First-principles data

Calculations on a Zn atom (neighbours O at 1.89, 1.90 and 1.99 Å; nearest metal Ga at 3.02 Å; 4.55 Å from the defect) at an O vacancy with one H 2.1 Å away (charge 0; as H on metal; the missing O was bonded to 1 Ga and 3 Zn; the metals nearest to the vacant site are Ga at 1.7 Å, Zn at 2.1 Å, Zn at 2.4 Å, Zn at 2.4 Å and Zn at 3.3 Å) in a-Ga-Zn-O (cation ratio Ga:Zn = 1:2) with LAK on r2SCAN geometries (remark: not checked against measurements; a learned potential made the glass; it may ionize in a larger cell; the isotropic part lacks core polarization; this form is never the stable one in HSE06) yield an isotropic ⁶⁷Zn hyperfine coupling constant of 28.5 MHz, a ⁶⁷Zn hyperfine principal value (smallest in magnitude) of 27.8 MHz, an intermediate-magnitude principal component of the zinc-67 hyperfine interaction of 28.2 MHz and a principal value of A(⁶⁷Zn) with the largest magnitude of 29.4 MHz.

Calculations on an N atom (in C8H21HfN2S; bonded to 2 C and Hf; one of 2 alike) of the adsorbed product of the step O-Hf(NEt2)3* + H2S → O-Hf(NEt2)2(SH)* + HNEt2 (earlier: Hf(NEt2)4 binds at O-H and loses NEt2 as HNEt2) on (101) surface of α-cristobalite SiO2 with a single-silanol density of 4.9 nm⁻² (coverage 0.61 × 10¹⁴ cm⁻²) with r2SCAN ΔSCF on r2SCAN+rVV10 geometries (remark: not checked against measurements; the product may have lower forms) yield a ΔBE(N 1s) relative to N bonded to 2 C and Hf in Hf(NEt2)4(g) of 0.04 eV, an initial-state part of the N 1s shift (relative to N bonded to 2 C and Hf in gaseous Hf(NEt2)4) of 0.59 eV and a final-state (screening) part of the N 1s shift (relative to N bonded to 2 C and Hf in gaseous Hf(NEt2)4) of -0.55 eV.

Calculations on an O atom (bonded to 4 Zn; 3.10 Å from the defect) at an O vacancy holding two H (charge +2; as one H on metal and a hydroxyl; the missing O was bonded to 4 Zn; nearest metals Zn at 1.9 Å, Zn at 1.9 Å, Zn at 2.3 Å, Zn at 2.9 Å and Zn at 3.1 Å) in a-Ga-Zn-O (cation ratio Ga:Zn = 1:5) with LAK on r2SCAN geometries (remark: such values missed their lab check; a learned potential made the glass) yield an oxygen-17 quadrupolar coupling C_Q of 2.68 MHz.

With DD-r2SCAN, we obtain for Ir on Sn's site in rutile SnO2 [P42/mnm] (net spin 1 μB at charge +2 and 2 μB at charge +1) (remark: such values missed their lab check) a full width at half maximum of the emission band at 0 K for electron capture at charge +2 of 0.50 eV.

With CCSD(T)//ωB97X-D3(BJ), we obtain for the gas-phase dissociative electron attachment e⁻ + Si(OMe)2(OiPr) → Si(OMe)(OiPr)⁻ + OCH3 (remark: not checked against measurements) an E_th (thermochemical, 0 K) of 3.06 eV.

With r2SCAN+rVV10, we obtain for a single antimony atom on the (0001) face of rhenium (remark: not checked against measurements) an E_b of the adatom relative to the free atom (negative = bound) of -4.281 eV.

With r2SCAN, we obtain for an O atom (neighbours Zn at 1.93 Å (which has 4 O), Zn at 2.01 Å (3 O), Ga at 2.02 Å (4 O), Zn at 2.02 Å (4 O); 2.64 Å from the defect) at an O vacancy (charge 0; the missing O was bonded to 2 In, 1 Ga and 1 Zn; nearest metals In at 1.7 Å, Zn at 1.9 Å, Ga at 2.1 Å, In at 2.7 Å and Zn at 3.7 Å) in amorphous InGaZnO_x (In/Ga/Zn molar ratio 2/1/3) (remark: such values missed their lab check; a learned potential made the glass; the sign means little, as η is near 1) an oxygen-17 quadrupolar coupling C_Q of -1.83 MHz and an asymmetry parameter η of the electric field gradient tensor of 0.84.

Calculations on the B(Si)–Ti(Hf) complex in hafnon (HfSiO4) (charge 0, spin 1/2, about Cs symmetry, nucleus: Ti with 8 O at 1.98 to 2.28 Å, part of the defect, 2.03 Å from the atom with the most spin) with r2SCAN on HSE06 geometries (remark: transition-metal guests' couplings missed their lab check; a lower, rearranged state exists; the orbital term is left out, and may be large; in a test radical the isotropic part was over 25% off the all-electron value) yield a ⁴⁷Ti anisotropic hyperfine coupling b (A∥ = a + 2b) of 0.26 MHz.